Calculated properties

fluorite calcium fluoride, interstitial K (K_i) diffusion, path: the lowest for long-range travel, charge +1 by r2SCAN meta-GGA (remark: not checked against measurements) -> lowest principal value of the migration dipole tensor, P_saddle − ⟨P_ground⟩ with the ground state averaged over its orientations (positive when it dilates the lattice) -2.5 eV, second-largest eigenvalue of the migration dipole tensor P_sad − ⟨P_gs⟩, ground state averaged over its orientations, positive sign for dilation 4.9 eV, largest principal value of the saddle-point elastic dipole tensor relative to the orientationally averaged ground-state dipole tensor (positive for lattice expansion) 9.6 eV
OH-terminated amorphous InGaZnO4 (6.9 OH nm⁻²), C atom (in C6H16HfN2; bonded to 3 H and C; 2.7 Å above the adsorbate-free surface's top heavy atom) of the adsorbed product of the step O-H* + O-Hf(NEtMe)3* → (O)2Hf(NEtMe)2* + HNEtMe (earlier: Hf(NEtMe)4 binds at O-H and loses NEtMe as HNEtMe), at a coverage of 0.86/nm² by r2SCAN+rVV10 (remark: one small patch, and a learned potential made the glass; the surface is metastable, as it has a lower form; the product may have lower forms) -> C-H bond length (min) 1.09 angstrom, max. C-H bond distance 1.10 angstrom, r(C-C) 1.52 angstrom
thermal ALD of NiSi on Ni/Si-terminated NiSi(010) (axes b < a < c) from Ni(CH2CHCH2)2, then SiHCl3, then H2, doses: 10 Pa for 2 s then 100 Pa for 10 s then 100 Pa for 10 s, with 5 s purges by a mean-field microkinetic model on RPBE//rev-vdW-DF2 (worse than guessing on published processes) (remark: this model missed its lab check; growth from the precursor alone may be false; the precursor already loosens a ligand as it lands; the model has no sink for the precursor's carbon, so any that stays limits growth; saturation is unsure, as dense layers rebuild the surface; unlimited, CVD-like growth from an endless supply of gas, off the film's composition, with solid C favoured; the precursor alone deposits more if its residues can form a compound) -> net Ni GPC at 300 °C 3.9 atoms/nm², net Si GPC at 300 °C 0.0063 atoms/nm², net Ni GPC at 400 °C 290 atoms/nm², net Si GPC at 400 °C 0.18 atoms/nm²
amorphous MgSiO3 network, reaction Si-O + H2 → Si-H + H-O of one molecule with one Si-O bond, for cleavage of one typical Si–O bond of length 1.63 Å, Si center bound to 4 O, departing O bound to 1 Si and 2 Mg, angles at O of 117° and 125° to the bond by rev-vdW-DF2 on r2SCAN+rVV10 geometries (remark: barely checked against measurements; a learned potential made the glass; other bonds change too; probably about 0.2 eV too low, to judge by coupled cluster on molecules; the search is unsure in glasses with a metal; the highest of 3 saddles; a higher saddle may lie on the way) -> reaction barrier measured from the free molecule and the empty glass 2.43 eV
lateral Re diffusion within the coincidence-lattice interface of Rh(111) on Ti-terminated TiN(111), near-coincidence 16:13 cell, rotated through 13.9°, TiN layer under -0.4% and -0.4% in-plane strain by RPBE (remark: the same calculation in r2SCAN missed its lab check; an idealized interface; metastable, as the host can rebuild around the defect; not relaxed in its magnetic state) -> segregation energy from the energetically most favorable site in bulk rhodium (negative if exothermic) 0.20 eV
the reaction Hf(N(CH3)2)3(NH3)* → Hf(N(CH3)2)2(NH3)* + N(CH3)2* on Hf/N-terminated HfN(100) by optB88-vdW//rev-vdW-DF2 (remark: the same calculation in rev-vdW-DF2 missed its lab check) -> intrinsic activation energy of the surface step, from the adsorbed reactant 0.60 eV
parallel bilayer of MoSi2N4 in AbBcBbA AbBcBbA stacking, out-of-plane pressure of 4 GPa, stacking labeled bottom to top, anions in uppercase by r2SCAN+rVV10 (remark: not checked against measurements) -> energy (enthalpy) relative to AbBcBbA BcCaCcB stacking 143.11 meV per unit cell, d_int (distance between the layers' facing atomic planes) 3.149 angstrom
interstitial H in amorphous In-Ga-Zn-O with an In:Ga:Zn atomic ratio of 10:1:1, 177-atom model no. 6 by HISS + transition-state theory with r2SCAN prefactors (remark: a learned potential made the glass; the activation energy is too high, to judge by measurements) -> log10 diffusion coefficient (cm²/s) of the defect with charge +1 at T = 100 °C -18.7, log10 diffusion coefficient (cm²/s) of the defect with charge +1 at T = 200 °C -14.8, log10 diffusion coefficient (cm²/s) of the defect with charge +1 at T = 300 °C -12.3, log10 diffusion coefficient (cm²/s) of the defect with charge +1 at T = 400 °C -10.6
β-gallia in #12, Ca substitutional on Ga (Ca_Ga), charge +1, spin 1, on the Ga site with 6 O at a mean 2.00 Å, about C1 symmetry, nucleus: Ga with 4 O at 1.81 to 1.88 Å, 3.59 Å from the atom with the most spin by HSE06 hybrid DFT (remark: the isotropic part lacks core polarization) -> smallest-magnitude principal value of the ⁶⁹Ga hyperfine tensor -29.9 MHz, ⁶⁹Ga principal hyperfine coupling constant (second largest in magnitude) -30.1 MHz, principal value of A(⁶⁹Ga) with the greatest magnitude -31.2 MHz
clean m-ZrO2(-111), surface Zr atom (bonded to 6 O and H; 1.4 Å below the adsorbate-free surface's top heavy atom) beside intact adsorbed SiH2(NHtBu)2, at a coverage of 0.75/nm² by PBEsol ΔSCF on r2SCAN+rVV10 geometries (remark: its lab check passed, but had no case like this; less sure for a transition metal in a compound) -> Zr 3d5/2 binding energy shift relative to the substrate peak -0.03 eV
amorphous In-Ga-Zn oxide (In:Ga:Zn = 1:3:6), In atom (neighbours O at 2.06, 2.14, 2.16, 2.18 and 2.25 Å; nearest metal Zn at 3.04 Å; 5.19 Å from the defect) at an O vacancy with one H 4.0 Å away (charge 0; as H on metal; the missing O was bonded to 1 Ga and 3 Zn; the metals nearest to the vacant site are Zn at 1.6 Å, Zn at 1.7 Å, Zn at 1.8 Å, Zn at 3.5 Å and Zn at 3.5 Å) by r2SCAN meta-GGA (remark: a learned potential made the glass; this form is never the stable one in HSE06) -> atomic s spin population ρ_s in the PAW sphere 0.002 electrons, p spin population ρ_p inside the atom's PAW sphere 0.001 electrons, d component of the site-projected spin magnetisation (PAW sphere) 0.001 electrons
reaction H2* + Cl* → HCl* + H* on Al-terminated NiAl(100) by harmonic transition-state theory on rev-vdW-DF2 (remark: this method missed its lab check on barriers; only an estimate, as no saddle converged; a reactant or product has no intact minimum) -> log10(k_f/s⁻¹) at 200 °C, per site at unit coverages -5.9, log10(k_f/s⁻¹) at 300 °C, per site at unit coverages -3.1, log10(k_f/s⁻¹) at 400 °C, per site at unit coverages -1.2
reaction Al(CH3)(Cp)* → Al(Cp)* + CH3* on Al/Cu-terminated θ-CuAl2(101) by rev-vdW-DF2 (remark: this method missed its lab check) -> intrinsic activation energy of the surface step, from the adsorbed reactant 0.59 eV
a-InZnO (In:Zn = 5:1), In atom (neighbours O at 2.05, 2.08, 2.10, 2.12 and 2.17 Å; nearest metal Zn at 3.13 Å; 2.7 Å from the defect) at an O vacancy (charge +2; the missing O was bonded to 4 In; nearest metals In at 2.3 Å, In at 2.7 Å, In at 2.7 Å, In at 2.8 Å and In at 3.4 Å) by HSE06 on r2SCAN geometries (remark: such values missed their lab check, which had only other elements; a learned potential made the glass) -> ¹¹⁵In C_Q 273 MHz, quadrupolar asymmetry parameter η_Q 0.54
silicon carbide in #186, wurtzite phase, under uniaxial tensile stress in the [2-1-10] direction by r2SCAN meta-GGA (remark: this method missed its lab check) -> ideal strength in tension (first peak of the true stress vs. strain curve) 62.3 GPa, σ_ideal/E 0.122
rutile GeO2 (P42/mnm) doped with Sn on 6.25% of the Ge sites (2.2×10²¹ cm⁻³), non-SOC calculation, ordered array of neutral impurities, host at its undoped r2SCAN lattice constants by LAK on r2SCAN geometries (remark: not checked against measurements) -> conduction-band velocity normalised to the undoped value, after correction for supercell folding, at the energy to which one electron per dopant would fill the band 1, spectral weight of the unfolded conduction band at the hypothetical E_F for n = N_dopant 98 %, proportion of conduction-band wavefunction weight on Sn sites at E_F assuming one electron per dopant 2.2 %, conduction-band character from the original atom on the dopant site before substitution, at the one-electron-per-dopant Fermi level 3.4 %
purple gold in #225, Zn substitutional on Au (Zn_Au), rich limits from the elemental reference phases or the onset of spontaneous vacancy formation, neglecting secondary compound phases by optB86b-vdW on r2SCAN geometries (remark: not checked against measurements) -> defect formation energy of dissolved Zn, Au-rich chemical potentials, bulk Zn reference 1.43 eV, defect formation energy of dissolved Zn, Al-rich chemical potentials, bulk Zn reference 0.11 eV
ordered Hf0.5Zr0.5O2 in #7, vacancy–Ga defect pair (V_O–Ga_Hf), on the O sublattice with 2 Hf and 1 Zr neighbours, average bond length 2.11 Å, total magnetization 0 μB for q = -1 and 1 μB for q = -2 by r2SCAN meta-GGA (remark: such energies were too low in their lab check) -> E_abs for electron photoemission to the conduction band from q = -2 (vertical) 1.03 eV
ZrSiO4 in I41/amd, He migration by the interstitial mechanism, path: the lowest for long-range travel along one line, charge 0 by HSE06 hybrid DFT (remark: not checked against measurements) -> migration energy 0.05 eV, pressure derivative of the migration barrier, dE_m/dP 0.3 Å³, slope of migration energy vs. tensile biaxial strain in the (001) plane -10 meV/%, dE_m/dε (uniaxial stress ∥ [100], tensile ε > 0) -5 meV/%
surface-hydroxylated (0001) α-Al2O3 (areal density of bridging OH = 15.3 nm⁻²), C atom (in C4H10AlO; bonded to 3 H and C; one of 2 alike) of the adsorbed product of the step O-AlEt2* + H2O2 → O-AlEt(OEt)* + H2O (earlier: AlEt3 monomer binds at O-H and loses Et as C2H6), at a coverage of 0.73/nm² by r2SCAN ΔSCF on r2SCAN+rVV10 geometries (remark: not checked against measurements; the product may have lower forms) -> C 1s BE shift from gas-phase Et3Al (reference atom: C bonded to 3 H and C) -1.53 eV, initial-state effect on the C 1s BE shift relative to the C atom bonded to 3 H and C in AlEt3 vapor -0.72 eV, final-state component of the C 1s core-level shift (CLS) vs. C bonded to 3 H and C in gas-phase triethylaluminum -0.81 eV
a single P adatom on Rh(111) by transition-state theory on r2SCAN+rVV10 with PBEsol's prefactor (remark: this method missed its lab check on barriers; the slab's magnetism may be an artefact) -> hopping rate per path in the easiest direction at 25 °C 79000 s⁻¹, hopping rate per path in the easiest direction at 100 °C 3e+06 s⁻¹, hopping rate per path in the easiest direction at 250 °C 1.9e+08 s⁻¹, hopping rate per path in the easiest direction at 400 °C 1.9e+09 s⁻¹
NH2O⁻-induced rupture of the Si–Si bond in the model silicon cluster SiH3-SiH3 in water, extra explicit waters: 3, etchant: 1 M, mechanism: associative by ωB97M-V/SMD//B3LYP-D4 (remark: this method missed its lab check; in ωB97M-V/SMD it lies below a neighboring minimum, so is no barrier from that side; the vibrations don't confirm a saddle) -> Gibbs energy of the second transition state relative to the separated reactants (Si-O forms and Si-Si breaks, 25 °C) 32.7 kJ/mol
the reaction cyclo[CH(SiI2)CHCHCHCH]* → cyclo[CH(SiI)CHCHCHCH]* + I* on Si/Ti-terminated C54-TiSi2(131) (axes a < b < c) by harmonic transition-state theory on RPBE//rev-vdW-DF2 -> log10 k_fwd (s⁻¹) at 200 °C 9.0, log10 k_fwd (s⁻¹) at 300 °C 9.5, log10 k_fwd (s⁻¹) at 400 °C 9.9, log10 k_b (s⁻¹ per site, unit coverages) at 300 °C 3.6
AlF on Al-terminated D0₂₃-ZrAl3(110) by r2SCAN+rVV10//rev-vdW-DF2 (remark: the same calculation in rev-vdW-DF2 missed its lab check) -> adsorption energy ΔE_ads (exothermic negative) -2.15 eV, E_form (ref. Al(s), HF(g), H2(g)) -1.70 eV